Formula & Case & Method & Result \\
\hline
IrCl3 + HN(CH3)2 → Ir(N(CH3)2)Cl2 + HCl (protonolysis, gas phase) & - & ωB97X-D3(BJ) & Ir-N distance (new bond in the first product) 1.78 Å; Ir-N Mayer bond order (new bond in the first product) 1.46; Hirshfeld charge on the Ir in the first product 0.15 e; H-Cl distance (new bond in the second product) 1.28 Å; H-Cl Mayer bond order (new bond in the second product) 0.99 \\
transition state of the gas-phase ligand exchange Ir(Me-amd)(CO)2 + SiH3N(CH3)2 → Ir(N(CH3)2)(CO)2 + SiH3N(C(CH3)(NCH3))(CH3) & singlet path, step 1 of 2; Me-amd: N,N'-dimethylacetamidinate & ωB97X-D3(BJ) & Ir-N distance (bond that the reaction breaks) 2.10 Å; Ir-N Mayer bond order (bond that the reaction breaks) 0.66; Si-N distance (bond that the reaction breaks) 1.78 Å; Si-N Mayer bond order (bond that the reaction breaks) 0.91; Ir-N distance (bond that the reaction forms) 2.35 Å; Ir-N Mayer bond order (bond that the reaction forms) 0.20 \\